Simulation summary

We ran DFT (r2SCAN) on Si replacing Sn (Si_Sn) in cassiterite (SnO₂) (overall spin moment 1 μB when the defect charge is +1, 0 μB when it is 0) (remark: one charge would lose its carrier to a band; from an extrapolated curve; such barriers missed their lab check, and real ones can be far lower) and found that its Eb (Marcus), electron capture, q = +1 is 1.64 eV, its classical thermal barrier for hole capture from the 1D configuration-coordinate model, starting charge state 0 is 0.14 eV and its Marcus barrier height for hole trapping at the defect with charge 0 is 0.14 eV. We ran DD-r2SCAN on a Mg–H defect pair (Mg_Hf–Hᵢ) in monoclinic HfO₂ (P2₁/c) (overall spin moment 0 μB when the defect charge is +1, 1 μB when it is 0) (remark: one charge is never the lowest (negative U); one vibration describes it poorly; the host also self-traps holes; from an extrapolated curve; such barriers missed their lab check, and real ones can be far lower) and found that its Marcus barrier height for hole trapping at the defect with charge 0 is 0.32 eV. When a Si–vacancy defect pair (Si_C–Vac_C) in 4H-SiC (on two quasi-cubic C lattice sites, total spin moment 0 μB in the +2 charge state and 1 μB in the +1 charge state) is calculated with DD-r2SCAN (remark: such barriers missed their lab check, and real ones can be far lower), the Eb (Marcus), electron capture, q = +2 is 1.26 eV, the classical thermal barrier for hole capture from the 1D configuration-coordinate model, starting charge state +1 is 0.38 eV and the Marcus barrier height for hole trapping at the defect with charge +1 is 0.27 eV. When a vacancy of N next to interstitial H in beta-Si3N4 (P63/m) (on the N site with 3 Si neighbours at a mean 1.74 Å, net spin 0 μB at charge 0 and 1 μB at charge -1, in a metastable form at charge 0) is calculated with DD-r2SCAN (remark: one charge is never the lowest (negative U); one vibration describes it poorly; such barriers missed their lab check, and real ones can be far lower), the Eb (Marcus), electron capture, q = 0 is 0.16 eV and the Marcus barrier height for hole trapping at the defect with charge -1 is 1.46 eV.